According to DFT-r2SCAN, Sc5Pt2Sb [#140] has an intermediate-to-maximum principal plasma frequency ratio of 0.71, a solar absorptivity of a planar surface of 47 %, a T_vis (daylight, 10 nm thick film) of 41 %, a −Re(ε)/Im(ε) at a wavelength of 633 nm of 0.24, a reflectance at 633 nm of 52 % and a ΔR between polarizations at 633 nm of 7 points.